Simulation summary

* Ba-Au-Cu compound BaAuCu in No. 187, Li_Au, 1 in 8: HISS average DOS within approximately ±0.4 eV of the Fermi level 0.344 states/eV per atom